{"compound": "amorphous TaAlBaOx (Ta:Al:Ba = 71:18:11)", "method": "r2SCAN", "remark": "a learned potential made the glass", "static dielectric constant": 15.677}